Crystal; Space group; Method; Result
Rb6MnTe4; P63mc; r²SCAN+rVV10; "5p-projected electron count per Te site in the occupied bands 5.3; Te 5p-band center vs. VBM (occupied states) -0.97 eV"
Ba3Al10TiO20; C2/m; r²SCAN; "energy above hull (E_hull) 9 meV/atom; cohesive energy of the solid 6.37 eV atom⁻¹; density 4.14 g/cc"
CsBa2NpO5; Immm; r²SCAN; magnetization M 0.00 Bohr magnetons per atom
Sr4FeOsO8; Cmmm; r²SCAN+U; "hole effective mass along the c axis 1.1 m₀; hole effective mass along the a axis 2.3 m₀"